Calculated properties

wurtzite gallium nitride, pair made of the Be interstitial and Al at the Ga position, charge +2, Cs symmetry, local vibrational mode: the 2nd highest of 10 found about its light atoms by r2SCAN (remark: further local modes may be missing) → share of the mode's kinetic energy (on the defect's Be) 0.60, share of the mode's kinetic energy (on an N 1.67 Å from the defect's Be) 0.10, share of the mode's kinetic energy (on an N 1.68 Å from the defect's Be) 0.10, share of the mode's kinetic energy (on the defect's Al) 0.02, angle of the motion from the c axis (for the defect's Be) 90 degrees